Computed values

LiTmSiO4 (Pnma, no. 62) was studied in r2SCAN (remark: 4f levels left out), where its calculated band-gap energy equals 5.60 eV.
TiCuSn (P63mc, no. 186) was studied in r2SCAN, where its modulus of rigidity (G) equals 56 GPa and its E-modulus equals 142 GPa.
AgGeSiP3 (Cc, no. 9) was studied in HSE06, where its calculated direct band gap equals 0.88 eV and its calculated E_g (with SOC) equals 0.55 eV.
Fe14InGe (P4/mmm) was studied in r2SCAN, where its formation energy per atom equals 0.09 eV/atom.
Within band alignment in G0W0 (on r²SCAN's bands), the (102) surface plane of CdInAlTe4 (I-4, no. 82) (remark: about 0.3 eV more on a face of like energy) is found to have an ionisation energy of the most stable surface (G₀W₀) of 6.55 eV and an electron affinity χ of the lowest-energy surface from G_0W_0 of 4.11 eV.
Within r2SCAN, the (110) surface plane of Rb2ZnGeTe4 (I-42m, no. 121) is found to have an ionization energy of 3.14 eV.
Fe3Ni4Ga (I4/mmm, no. 139) was studied in r2SCAN, where its formation energy per atom equals -0.16 eV/atom.
Within r2SCAN, MgZr3Zn4 (Im-3m) is found to have a bulk modulus K of 100 GPa.